Simulation summary

Compound; Symmetry; System; Theory; Remark; Result
NbZr2CN2; I4mm, tetragonal; -; r2SCAN; -; "crystallographic density Dx 7.327 g/cc; average nearest-neighbor distance 2.243 Å; cell parameter a 3.228 Å; unit-cell parameter c 13.72 Å; ⟨d⟩ from the Nb site to its 6 NNs 2.275 Å"
CsNa2H3; Immm; -; r2SCAN; without LO-TO splitting; highest optical phonon frequency at Γ 895 cm-1
Y6MoO12; R-3, rhombohedral; uniaxial strain ∥ [11-20]: -3%; PBEsol; -; "strain energy 6.591 meV per atom; axial stress under uniaxial loading (tensile positive) -5.347 GPa"
WV2; Fd-3m; on the lattice of TaV2; PBEsol; -; calculated band-gap energy 0.00 eV
NiIn4; Pm-3m, cubic; -; PBEsol; -; E_f 0.00 eV atom⁻¹
Al4NAs3; Amm2; -; r²SCAN-L; -; mean atomic volume 19.1 A^3/atom
LaScGa2; P4/mmm, tetragonal; -; LDA; -; E_f -0.62 eV atom⁻¹
antifluorite magnesium silicide; -; uniaxial strain ∥ [001]: -1.2%; PET-OMAD-S (machine-learned potential); -; softest optical mode frequency at q = 0 (negative if unstable) 254.6 cm-1
Cs3K2LiSb2; R-3m, rhombohedral; -; r2SCAN; -; mean atomic volume 42.0 A^3/atom
YNiAs; P63/mmc, hexagonal; -; TPSS; -; E_f -1.08 eV atom⁻¹
Ag5Pb; R32, rhombohedral; -; HSE06; -; mean atomic volume 19.3 A^3/atom
Sr2Ni2SiGe5; Amm2; -; r2SCAN; -; "density of states N(E) averaged over approximately EF ± 0.4 eV 0.329 states/eV per atom; ω_max(Γ) of the simulation cell 307.3 cm-1; mixing energy relative to SrNiSi3 and SrNiGe3 in the I4mm structure 7.397 meV per atom"
CaS3; Aea2; -2.25% biaxial strain in the (001) plane; r2SCAN; -; mean atomic volume 21.9 A^3/atom
CrGaNbVO8; Cm, monoclinic; -; HSE06; -; "crystallographic density Dx 4.511 g/cc; average nearest-neighbor distance 1.787 Å; cell parameter a 8.429 Å; b 5.661 Å; unit-cell parameter c 6.073 Å; conventional unit cell angle β 90.19 °"
BeCd2ZnTe4; R3m, rhombohedral; -; r2SCAN; -; E_f -0.48 eV atom⁻¹
rock salt calcium telluride; Fm-3m, cubic; +3% isotropic strain within the (110) plane; HSE06; -; calculated lowest direct band-gap energy E_dir 3.307 eV
1T-hafnium disulphide; P-3m1, trigonal; (0001) biaxial strain, ε∥ = +1.5%, ε⊥ = 0; QSGW; -; calculated lowest direct band-gap energy E_dir 3.256 eV
CdHg3ZnS5; R3m, rhombohedral; -; HISS+SOC; -; calculated lowest direct band-gap energy E_dir 1.290 eV
La2PTe; P4/mmm, tetragonal; -; SCAN; -; calculated band-gap energy 0.00 eV
HfWSi2C4; P3m1; -; PET-OMAD-S (machine-learned potential); doubtful: the cell is unstable against strain in DFT; "elastic constant C11 331.9 GPa; elastic constant C12 107.8 GPa; elastic constant C13 130.2 GPa; elastic constant C33 382.7 GPa; elastic constant C44 -57.11 GPa"
Y3Sc2In2N7; R-3m, rhombohedral; -; PBEsol; -; bulk modulus B 182 GPa
LuSc3C2Cl4; Pm, monoclinic; -; LAK; doubtful: it includes the strain energy of another functional's geometry; mixing energy relative to Lu2CCl2 and Sc2CCl2 in the R-3m structure 6.064 meV per atom
ordered Ga0.4Al0.6As; Cm, monoclinic; [100] axis strained by -2.4%, remaining dimensions unchanged; SevenNet-0 (machine-learned potential); -; "strain energy 4.956 meV per atom; axial stress under uniaxial loading (tensile positive) -2.834 GPa"
NaBaLaWO6; F-43m; -; r2SCAN; -; calculated band-gap energy 2.99 eV
TiMoGe4; F222, orthorhombic; -; PBEsol; -; "density of states N(E) averaged over approximately EF ± 0.2 eV 0.521 states/eV per atom; direction-averaged ωp 3.437 eV; mean ρ0 × λ over crystal directions 16.53 10⁻¹⁶ Ω m²"
TlHBr; Immm, orthorhombic; -; HSE06; -; "calculated lowest direct band-gap energy E_dir 3.457 eV; hole effective mass (harmonic mean over directions) 0.530 m_e"
Hf2ZrS3Se3; P3m1, trigonal; -; r²SCAN+D3(BJ); -; mean atomic volume 23.9 A^3/atom
In3AlSbAs3; Pmm2, orthorhombic; at p = 2 GPa; LDA; without LO-TO splitting; highest optical phonon frequency at Γ 347 cm-1
Hf3S2Se3Te; Cm, monoclinic; -; optPBE-vdW; -; mean atomic volume 26.3 A^3/atom
CaCu2O4; I41/a, tetragonal; -; r2SCAN; -; E_f -1.50 eV atom⁻¹
NiAu2Zn; P4mm, tetragonal; -; PET-OMat-S (machine-learned potential); -; softest optical mode frequency at q = 0 (negative if unstable) 63.50 cm-1
In7P2AsSb4; R3m, rhombohedral; -; r²SCAN0; -; calculated band-gap energy 0.56 eV